Computed values

Pd<sub>6</sub>Ge<sub>2</sub>Te(10-12) (space group P-62c, #190) was studied in DFT (r2SCAN) (remark: on (10−12), next to Pd), where its energy barrier for dissociating gaseous H<sub>2</sub> on the surface (r²SCAN) equals 0 eV, its E<sub>a</sub>(H<sub>2</sub>* dissociation, r2SCAN) equals 0.29 eV, its r2SCAN TS energy for H<sub>2</sub> dissociation relative to the gas-phase molecule and clean surface equals 0.00 eV and its E<sub>FS</sub>(H<sub>2</sub> dissociation, adjacent fragments, r²SCAN) equals -0.13 eV.